First-principles data

compound, symmetry, case, method, remark, N↑ − N↓ summed over all Hf atoms [electrons], N↑ − N↓ summed over all O atoms [electrons], N↑ − N↓ summed over all Si atoms [electrons]
HfO2, Pca21, "Si on Hf's site next to Si on Hf's site, charge -1, spin 1/2, about C1 symmetry", HSE06, this charge is never the stable one; the electron may be partly the host's own, 0.03, 0.35, 0.62